Computed values

crystal, system, theory, remark, mean ΔE_r per molecule [eV]
"bare cubic TaN(100), distorted", "full inhibitor layer of bis(dimethylamino)dimethylsilane (bound by SiMe2(NMe2)2 → SiC4H12N* + C2H6N*), 1.54 nm² cell, 1.3 molecules per nm²", RPBE//r2SCAN+rVV10, r2SCAN+rVV10 missed its lab check on layers' densities and losses; its electronic state is in doubt, 0.23
Ru(0001) + (2×2)-O_hcp at θ = 1/4, "full inhibitor layer of butanethiol (bound by BuSH → C4H9S* + ½ H2), 1.76 nm² supercell, coverage of 5.7 molecules/nm²", optB88-vdW//r2SCAN+rVV10, r2SCAN+rVV10 missed its lab check on layers' densities and losses, -1.71
clean Cu(111), "full inhibitor layer of isopropanol (bound by iPrOH → C3H7O* + ½ H2), 1.48 nm² supercell, coverage of 3.4 molecules/nm²", optB88-vdW//r2SCAN+rVV10, r2SCAN+rVV10 missed its lab check on layers' densities and losses, -0.50
W(110) with a (2×1) array of threefold-coordinated O adatoms at a coverage of 0.5 ML, "full inhibitor layer of butanethiol (bound by BuSH → C4H9S* + ½ H2), 1.70 nm² supercell, coverage of 5.3 molecules/nm²", optB88-vdW//r2SCAN+rVV10, r2SCAN+rVV10 missed its lab check on layers' densities and losses, -1.78
OH-terminated amorphous HfO2 (6.7 OH nm⁻²), "full inhibitor layer of dichlorodimethylsilane (bound by SiMe2Cl2 + H* → SiC2H6Cl* + HCl), 1.19 nm² supercell, coverage of 3.3 molecules/nm²", rev-vdW-DF2//r2SCAN+rVV10, r2SCAN+rVV10 missed its lab check on layers' densities and losses; one patch of a glass that a learned potential made, -0.26
"TiN (100), bare", "full inhibitor layer of 2,2,6,6-tetramethyl-3,5-heptanedione (enol) (bound by Hthd → C11H19O2* + ½ H2), 1.78 nm² supercell, coverage of 1.7 molecules/nm²", optB88-vdW//r2SCAN+rVV10, r2SCAN+rVV10 missed its lab check on layers' densities and losses, -2.70
clean Mo(110), "full inhibitor layer of (dimethylamino)dimethyl(3,3,3-trifluoropropyl)silane (bound by SiMe2(C2H4CF3)(NMe2) → SiC7H15NF3* + ½ H2), 1.54 nm² supercell, coverage of 2.0 molecules/nm²", RPBE//r2SCAN+rVV10, r2SCAN+rVV10 missed its lab check on layers' densities and losses, 0.95